formula; space group; system; functional; remark; result; measured
Ag2GeSbS4; Pmn2_1; Bi_Sb, 1 in 4; HSE06; -; electronic DOS in a window of about ±0.4 eV centered on the Fermi energy 0.109 states/eV per atom; -
ZrTiSe3Te; Pm; -; HSE12; -; electronic DOS in a window of about ±0.4 eV centered on the Fermi energy 0.153 states/eV per atom; -
LaPt3Al2; Cmcm; neutral La_i, 24-atom cell; HISS; -; electronic DOS in a window of about ±0.4 eV centered on the Fermi energy 0.348 states/eV per atom; -
Fe3O4; Cmcm; -; PBEsol; "not the ground state; doubtful: the cells may be in different spin or electronic states, so their differences needn't come from the stated change"; "electronic DOS in a window of about ±0.4 eV centered on the Fermi energy 0.935 states/eV per atom; spin polarization P close to the Fermi level -52.98 %; max. atomic spin moment m_s 3.478 μB"; Fe3O4 (Fd-3m): ordered moment = 3.82 μB (for Fe, A site, polarized neutron diffraction)
Pb4Se3; C2/m; -; HSE06; -; electronic DOS in a window of about ±0.4 eV centered on the Fermi energy 0.328 states/eV per atom; -
NiAs-type SnCu; P63/mmc; -; WC; -; electronic DOS in a window of about ±0.4 eV centered on the Fermi energy 0.337 states/eV per atom; -
Mn3Pt; Pm-3m; Ru_Mn, 8.33% Ru; r2SCAN; doubtful; "electronic DOS in a window of about ±0.4 eV centered on the Fermi energy 0.941 states/eV per atom; spin polarization P close to the Fermi level 12.15 %; max. atomic spin moment m_s 3.370 μB"; -
MgZr5In6; P-1; Ti_Zr (next to 8 In, 1 Mg and 3 Zr), 1 in 10; HSE06; -; electronic DOS in a window of about ±0.4 eV centered on the Fermi energy 0.447 states/eV per atom; -
LaRh2GaGe; I4mm; Si_Ga, 1 in 5; PBEsol; -; electronic DOS in a window of about ±0.4 eV centered on the Fermi energy 0.497 states/eV per atom; -
Pd7InSb2As2; C2/m; neutral V_Pd (6-fold site), 48-atom cell; r²SCAN+D3(BJ); -; electronic DOS in a window of about ±0.4 eV centered on the Fermi energy 0.333 states/eV per atom; -
A15 Mo3Pt; Pm-3n; -; MS0; -; electronic DOS in a window of about ±0.4 eV centered on the Fermi energy 0.998 states/eV per atom; -
Sr2AgSn5; I4mm; Ge_Sn (8-fold site), 1 in 20; r²SCAN+SOC; -; electronic DOS in a window of about ±0.4 eV centered on the Fermi energy 0.372 states/eV per atom; -
RhPd7; Fm-3m; neutral V_Pd (next to 12 Pd), 32-atom cell; HSE06; -; electronic DOS in a window of about ±0.4 eV centered on the Fermi energy 1.141 states/eV per atom; -
Sc6AsP2Sb3; C2/m; neutral Sb_P, 36-atom cell; r2SCAN; -; electronic DOS in a window of about ±0.4 eV centered on the Fermi energy 0.189 states/eV per atom; -
LaPd6Cu6; C2/m; neutral V_Pd (site 3 of 3), 26-atom cell; HSE06; -; electronic DOS in a window of about ±0.4 eV centered on the Fermi energy 0.245 states/eV per atom; -
Ti5V3C4; Cm; neutral v_Ti (site 2 of 5), 36-atom cell; PBEsol; -; electronic DOS in a window of about ±0.4 eV centered on the Fermi energy 0.742 states/eV per atom; -